Crystal	Space group	Case	Method	Remark	Result
Mg₂Mn₂SeTe₃	P4̄m2	lattice fixed to that of Mg₂Zn₂SeTe₃	PBEsol	-	lowest optical phonon frequency at Γ (imaginary shown as negative) 30.08 cm^-1
Mg2IrAl3	P63/mmc	-	r2SCAN+rVV10	-	average volume per atom 16 Å³/atom
Mo3WN4	P-6m2	-	HSE06	-	average volume per atom 10 Å³/atom
potassium sodium magnesium arsenide (KNaMg₂As₂)	P4mm	-	PET-OMat-S (machine-learned potential)	-	elastic tensor component C44 9.03 GPa; ν_H 0.271; polycrystalline longitudinal elastic wave velocity v_l 4.079 km s⁻¹; polycrystalline shear wave velocity 2.285 km s⁻¹; Θ_D (elastic) 256.7 K
ZnZr₃ intermetallic	Pmm2	-	r2SCAN	-	average volume per atom 21 Å³/atom
Re₉C₂N	P6̄2m	-	PBEsol	-	calculated bandgap energy 0.0 eV
Ag₂B₂TeS₂Se	C2	-	PBEsol	-	polycrystalline shear wave velocity 2.177 km s⁻¹; Θ_D (elastic) 278.5 K
Zn₆SeTe₅	Pmm2	-	Stillinger-Weber (force field)	-	lowest optical phonon frequency at Γ (imaginary shown as negative) 43.44 cm^-1
Sr₂P₂O₇	C2/m	+1.12% shear deformation between [001] and [010]	r2SCAN	without LO-TO splitting	top zone-centre optical mode 1102 cm^-1
Ge₄Si₃C	Pm	-	optB88-vdW	-	density of states N(E) averaged over approximately E_F ± 0.2 eV 0.120 states/eV per atom
ordered BeS₀.₈Te₀.₂	I4̄m2	-	SevenNet-0 (machine-learned potential)	-	average volume per atom 16 Å³/atom
barium silicide (BaSi₂)	P4₃32	+1.2% biaxial strain parallel to (001)	r2SCAN	-	E_strain 2.300 meV per atom; direction-averaged in-plane stress σ_ip (positive for tension) 1.183 GPa
Ta4ZrVN6	P-6	-	LDA	-	formation energy per atom -1.6 eV/atom
AgCuAl₆ intermetallic	Cmmm	-	LDA	-	calculated bandgap energy 0.0 eV
hafnium nitride (Hf₄N)	Cmmm	lattice fixed to that of Ti₄N	MS-PBEl	-	density of states N(E) averaged over approximately E_F ± 0.2 eV 0.505 states/eV per atom
Mg₂Cd₂Zn₂Te₅Se	Pm	-	LDA	doubtful: it includes the strain energy of another functional's geometry	formation energy per atom -0.6 eV/atom